CoPdPt2 (R-3m)
functional: r²SCAN
spontaneous magnetization: 0.62 T
DOS spin polarization at EF: -52 %

CsNpSe3 (Pm-3m)
functional: HSE06
computed energy gap for one spin direction: 3.06 eV

Pu3GeC (P63/mmc)
functional: r²SCAN
volume: 21.2 Å^3/atom

Sc4NiRh (C2/c)
functional: r²SCAN
L* (CIELAB colour): 73
CIELAB a* (+ red, − green): 4
CIELAB b*: 2
C* (CIELAB color): 5

MgPt5Au2 (I4/mmm)
functional: r²SCAN
elastic constant C11: 261 GPa
elastic constant C12: 181 GPa
elastic constant C13: 173 GPa
elastic constant C33: 253 GPa
elastic constant C44: 68.6 GPa
elastic constant C66: 64.4 GPa

Ag2CdZn3Ga2S8 (P1)
functional: r²SCAN
effective hole mass at 8 degrees from the direction perpendicular to the a–c plane: 0.90 mₑ
mh* (8° from c): 1.6 mₑ
effective hole mass along a direction tilted 6° from the normal to the b–c plane: 2.0 mₑ

Mg14CuSn (P-6m2)
functional: r²SCAN
N(EF) including spin-orbit coupling: 0.38 per eV per atom

LiVF3 (R3c)
functional: r²SCAN+U
magnetic moment at the V site: 2.28 Bohr magnetons

LaBiOS2 (P4/nmm)
functional: r²SCAN+rVV10 shifted to the HSE06 gap
static index of refraction (electronic only): 3.35
clamped-ion dielectric permittivity ε(∞): 11.2
real part of the complex refractive index at 589 nm: 4.09
birefringence Δn at long wavelengths: 0.875
Δn(589 nm): 1.322
absorption threshold for vertical transitions at α = 1 μm⁻¹: 1.24 eV

Co2RuAlC (P4/mmm)
functional: r²SCAN
remark: metallic, and in good metals electrons carry most of the heat
Pugh's ratio B/G: 1.74
longitudinal sound velocity vL: 7.25 km/s
shear sound velocity: 4.13 km/s
mean sound speed: 4.60 km/s
Debye temperature: 613 K
κL,min: 1.7 W m⁻¹ K⁻¹

Ce2SbON (I-4m2)
functional: r²SCAN
shear modulus μ: 36.9 GPa
Young's modulus: 96.2 GPa
Poisson ratio (ν): 0.30
crystallographic density Dx: 7.14 g cm⁻³
bulk modulus under hydrostatic loading: 79.4 GPa
AU: 1.6

La2Pd4Ge3Si (P-4m2)
functional: r²SCAN
volume: 19.2 Å^3/atom

Ba2NdUO6 (C2/m)
functional: HSE06
remark: 4f moments left out
magnitude of the largest U magnetic moment within atomic spheres: 0.88 Bohr magnetons

PuRuSi (Pnma)
functional: r²SCAN
DOS at the Fermi level: 0.64 per eV per atom

Sr6IrAu (C2/m)
functional: r²SCAN+rVV10
R(450 nm): 47 %
R(550 nm): 55 %
R(633 nm): 57 %
R(650 nm): 57 %

Mg3Rh4Bi (R-3m)
functional: r²SCAN
NN Mg–Rh separation: 2.63 Å
NN Rh–Bi separation: 2.71 Å

K2SnTeSe2 (P-1)
functional: r²SCAN+rVV10
electric field gradient Vzz at Sn: 11.9 ×10²¹ V/m²
(Vxx − Vyy)/Vzz at the Sn site: 0.85
electric field gradient Vzz at Te: -48.7 ×10²¹ V/m²
(Vxx − Vyy)/Vzz at the Te site: 0.50

Sr3Sc2(SeO3)6 (R-3c)
functional: r²SCAN
shear modulus μ: 25.7 GPa
Young's modulus: 65.4 GPa
Poisson ratio (ν): 0.27
crystallographic density Dx: 4.00 g cm⁻³
bulk modulus under hydrostatic loading: 44.9 GPa
AU: 1.1

Ba3YMo2O9 (C2/m)
functional: r²SCAN+U shifted to the HSE06 gap
computed onset energy in excess of the band gap Eg: 0.38 eV
absorption threshold for vertical transitions at α = 10 μm⁻¹: 3.03 eV
589 nm absorption coefficient due to k-conserving transitions: 6.5 per μm
maximum theoretical PV efficiency for a 0.5-micrometer-thick absorber (direct absorption only): 23.2 %

Np2O2Br5 (C2/m)
functional: r²SCAN+U
magnetic moment: 0.56 Bohr magnetons per atom

BaPbCdBr6 (P-31c)
functional: r²SCAN+rVV10
volume: 36.1 Å^3/atom

Na3GeS3 (P21/c)
functional: r²SCAN
formation energy from the elements: -1.10 eV atom⁻¹

Li5Au5Ge2 (R-3m)
functional: r²SCAN
NN Au–Ge separation: 2.53 Å
NN Li–Au separation: 2.65 Å

Sc4Pt2Ga (R-3m)
functional: r²SCAN
R(450 nm): 36 %
R(550 nm): 43 %
R(633 nm): 49 %
R(650 nm): 51 %

Sr2HfO4 (P42/ncm)
functional: r²SCAN
electron eff. mass (ab plane): 0.40 mₑ
electron m* (∥ c): 4.8 mₑ

MgCoSi2O6 (C2/c)
functional: r²SCAN+U
formation energy from the elements: -2.75 eV atom⁻¹

NbCo2Al3 (P4/mmm)
functional: r²SCAN
NN Co–Al separation: 2.44 Å
shortest Nb–Nb bond length: 2.85 Å

TaRhAl2 (P4/mmm)
functional: r²SCAN
real relative permittivity (n² − k²) at 633 nm: 0.80
optical dielectric constant (imaginary part, 633 nm): 24

HgIF (P21/m)
functional: r²SCAN+rVV10
electron effective mass m* (in-plane): 0.24 mₑ
electron DOS mass mde: 0.26 mₑ
300 K effective density of conduction-band states NC: 3.3e+18 cm⁻³
energy separation to the next conduction band: 1.85 eV
hole effective mass mp*: 0.70 mₑ
intralayer hole effective mass: 0.51 mₑ

Ag2Co2F7 (I41/amd)
functional: r²SCAN+U
NN Co–F separation: 1.99 Å
NN Ag–F separation: 2.26 Å

Sc2O2Se (I4/mmm)
functional: r²SCAN
VB1–VB2 splitting: 1.15 eV

La8PdSn2 (C2/m)
functional: r²SCAN
formation energy from the elements: -0.52 eV atom⁻¹